DFT results

Within r²SCAN+SOC, the (11-20) surface of TaWN2 (space group P-6m2) (5.8 Å film) (remark: doubtful: it includes the strain energy of another functional's geometry) is found to have a surface energy σ of 2.43 J/m^2.

Within EAM (force field), a nickel monoaluminide(001) slab (space group P213) (6.9 Å thick) is found to have a surface energy σ of 1.82 J/m^2.

Within rigid-ion Morse (force field), an α-aluminum(III) oxide(10-11) slab (space group R-3c) (7.9 Å thick) is found to have a surface energy σ of 3.14 J/m^2. As measured, Al2O3 (R-3c) has a mean surface energy of 1 J/m² (from equilibrium with liquid nickel, sessile drop).

A (010) slab of potassium antimonide KSb (space group P21/c) (7.1 Å thick) was studied in PET-OMat-S (machine-learned potential), where its surface energy σ equals 0.23 J/m^2.

Within PET-OMAD-S (machine-learned potential), the (101) surface of CoNiSi4 (space group P4/mmm) (12.4 Å film) is found to have a surface energy σ of 1.49 J/m^2.

Within PBEsol, a (11-20) slab of niobium chromium aluminum carbide NbCrAlC (space group P-6m2) (6.0 Å thick) is found to have a surface energy σ of 2.75 J/m^2.

Within WC, the (010) surface of WVO4 (space group Cmmm) (10.3 Å film) (remark: doubtful: it includes the strain energy of another functional's geometry) is found to have a surface energy σ of 0.96 J/m^2.

Within PBE, a (110) slab of NiCuAl2 intermetallic (space group P4/mmm) (4.1 Å thick) (remark: doubtful: it includes the strain energy of another functional's geometry) is found to have a surface energy σ of 1.26 J/m^2.

Within PBEsol, the (010) surface of In4GaP4As (space group Cm) (8.2 Å film) is found to have a surface energy σ of 0.66 J/m^2.

Within LDA, an indium monoantimonide(110) slab (7.0 Å thick) (remark: doubtful: it includes the strain energy of another functional's geometry) is found to have a surface energy σ of 0.54 J/m^2.

Within r2SCAN, a tetragonal hafnium(IV) oxide(100) slab (3.6 Å thick) is found to have a surface energy σ of 1.09 J/m^2.

an InAl3AsBi3(010) slab (space group Cm) (6.6 Å thick) was studied in LDA (remark: doubtful: it includes the strain energy of another functional's geometry), where its surface energy σ equals 0.55 J/m^2.

Within SevenNet-l3i5 (machine-learned potential), an orthorhombic iron tetraboride(001) slab (6.0 Å thick) is found to have a surface energy σ of 3.11 J/m^2.

a B2 iron rhodium(110) slab (space group Pm-3m) (6.4 Å thick) was studied in optB88-vdW (remark: doubtful: it includes the strain energy of another functional's geometry), where its surface energy σ equals 2.22 J/m^2.

Within vdW-DF-cx, a monoclinic sodium nickel dioxide(100) slab (7.5 Å thick) (remark: doubtful: it includes the strain energy of another functional's geometry) is found to have a surface energy σ of 1.31 J/m^2.

a monoclinic zirconium(IV) oxide(010) slab (space group P21/c) (10.4 Å thick) was studied in vdW-DF-cx (remark: doubtful: it includes the strain energy of another functional's geometry), where its surface energy σ equals 2.71 J/m^2. Experiment gives ZrO2 (monoclinic, P21/c) a mean surface energy of 2.9 J/m² (surface enthalpy, hydrated surface, averaged over facets, calorimetry on nanoparticles).